Computed values

Compound	Symmetry	Case	Theory	Remark	Energy of substitution [eV]
InGa	No. 221	zinc dopant on a gallium site (ZnGa), sublattice concentration 1/16	LDA	doubtful: it includes the strain energy of another functional's geometry	0.11
cubic BaSnO3	Pm-3m	Sb substituting for Sn, 1 in 8	GGA-PBE	doubtful	0.52
W$_{2}$MoN$_{3}$	No. 156	antimony dopant on a molybdenum site (SbMo) (site 2 of 2), sublattice concentration 1/8	SevenNet-0 (machine-learned potential)	-	1.35
CaPbMo2O8	I-4	Nb substituting for Mo (site 1 of 2), 1 in 4	optB88-vdW	doubtful: it includes the strain energy of another functional's geometry	-0.33
1T-TaS$_{2}$	No. 164	phosphorus dopant on a sulfur site (PS), sublattice concentration 1/18	LDA	doubtful: it includes the strain energy of another functional's geometry	1.51
MnPdGe	No. 189	iron dopant on a manganese site (FeMn), sublattice concentration 1/9	GGA-PBEsol	-	0.33
LiAg$_{3}$O$_{2}$	No. 72	zinc dopant on a lithium site (ZnLi), sublattice concentration 1/4	PET-OMat-S (machine-learned potential)	-	1.54
AuCdSn$_{2}$	No. 164	magnesium dopant on a cadmium site (MgCd), sublattice concentration 1/9	MACE-MPA-0 (machine-learned potential)	-	-0.48
MgCdSn$_{2}$O$_{6}$	No. 146	silver dopant on a magnesium site (AgMg), sublattice concentration 1/4	GGA-PBEsol	doubtful: it includes the strain energy of another functional's geometry	6.57
HfTiN2	P4/mmm	C substituting for N (next to 4 Hf and 2 Ti), under +2% of biaxial strain in the (001) plane, 1 in 16	PET-OMat-S (machine-learned potential)	-	1.51
trigonal Se	-	antimony at a substitutional site (SbSe), sublattice concentration 1/27	MACE-MPA-0+D3(BJ) (machine-learned potential)	-	-0.04
Li2IrGa	F-43m	Si substituting for Ga, 1 in 8	GGA-PBEsol	-	-0.68